We ran r²SCAN+D3(BJ) on a (1 1 0)-oriented Li2ClF surface [P4/mmm] (slab thickness = 21.2 Å) and found that its VBM depth below vacuum is 7.9 eV.
We ran DFT-PBEsol on a (11-20)-oriented aluminum oxide surface [R-3] (slab thickness = 7.2 Å) and found that its VBM depth below vacuum is 7.3 eV.
We ran RPBE on a (0 0 1)-oriented NaCl-type calcium selenide surface (slab thickness = 14.9 Å) and found that its VBM depth below vacuum is 4.6 eV.
When a nanosheet of Sn4S3Se [Pm] (layer number N = 1) is calculated with DFT (LDA) (remark: doubtful), the VBM depth below vacuum is 4.6 eV.